[DFT (PBE)] BaSi2O2N2 (space group Cmc21): energy of formation = -2.0 eV/atom
[DFT (PBE)] Sn2TiO6 (space group P42/mnm): energy of formation = -2.1 eV/atom